Calculated properties

## amorphous Ti-Ta-O (cation ratio Ti:Ta = 90:10)
r2SCAN with HSE06's shift results
remark: a learned potential made the glass
computed Tauc optical gap: 4.085 eV
RI at 633 nm: 2.387

## amorphous Ge-Te-As-Sb (31 at.% Te, 30 at.% As and 6 at.% Sb, balance Ge)
r2SCAN+rVV10 results
remark: a learned potential made the glass; this method failed its lab check; its conductivities tend to be low
κAF at 300 K: 0.175 W/(m·K)
α(300 K): 0.126 mm²/s

## amorphous Se-Sb-As (24 at.% Sb and 18 at.% As, balance Se)
r2SCAN+rVV10 results
remark: a learned potential made the glass
density: 4.871 g/cm3
E-modulus: 16.668 GPa
average CN: 2.507
bond length (mean): 2.557 Å
ΔE_form: -0.120 eV atom⁻¹

## amorphous zinc gallium silicon oxide (Zn0.63Ga0.22Si0.15O1.26)
r2SCAN+rVV10 results
remark: a learned potential made the glass
harmonic heat capacity at 100 K: 0.238 J/g·K
harmonic heat capacity at 150 K: 0.339 J/g·K
harmonic heat capacity at 200 K: 0.417 J/g·K
harmonic heat capacity at 250 K: 0.476 J/g·K
harmonic heat capacity at 300 K: 0.521 J/g·K
harmonic heat capacity at 400 K: 0.580 J/g·K

## amorphous Se-Ge-S (31 at.% Ge and 23 at.% S, balance Se)
r2SCAN+rVV10 results
remark: a learned potential made the glass
electronic dielectric constant: 5.39
total static dielectric constant: 7.32

## amorphous zirconium aluminum titanium oxide (Zr0.69Al0.18Ti0.13O1.91)
r2SCAN+rVV10 results
remark: a learned potential made the glass
density: 5.035 g/cm3
E-modulus: 142.496 GPa
average coordination number of the cations: 6.220
bond length (mean): 2.072 Å
ΔE_form: -3.541 eV atom⁻¹

## amorphous aluminum zinc hafnium oxide (Al0.44Zn0.3Hf0.26O1.48)
r2SCAN with HSE06's shift results
remark: a learned potential made the glass
computed Tauc optical gap: 4.722 eV
RI at 633 nm: 1.886

## amorphous Ti-Zr-Al (27 at.% Zr and 26 at.% Al, balance Ti)
DFT (r2SCAN) results
remark: a learned potential made the glass; some cells are partly ordered
density: 4.85 g/cm3

## amorphous Fe45B27Co15Ta13
DFT (r2SCAN) results
remark: a learned potential made the glass
harmonic heat capacity at 500 K: 0.382 J/g·K
harmonic heat capacity at 600 K: 0.389 J/g·K

## amorphous silicon barium oxide (Si0.72Ba0.28O1.72)
r2SCAN+rVV10 results
remark: a learned potential made the glass; this method failed its lab check; its conductivities tend to be low
Allen-Feldman thermal conductivity at 100 K: 0.335 W/(m·K)
Allen-Feldman thermal conductivity at 150 K: 0.441 W/(m·K)
Allen-Feldman thermal conductivity at 200 K: 0.517 W/(m·K)
Allen-Feldman thermal conductivity at 250 K: 0.573 W/(m·K)
Allen-Feldman thermal conductivity at 400 K: 0.677 W/(m·K)
Allen-Feldman thermal conductivity at 500 K: 0.716 W/(m·K)

## amorphous Ge19As17Se64
r2SCAN+rVV10 results
remark: a learned potential made the glass; this method failed its lab check; its conductivities tend to be low
Allen-Feldman thermal conductivity at 600 K: 0.139 W/(m·K)

## amorphous Hf-Si-Ti-O (cation ratio Hf:Si:Ti = 64:30:6)
r2SCAN+rVV10 results
remark: a learned potential made the glass
electronic dielectric constant: 3.67
total static dielectric constant: 12.9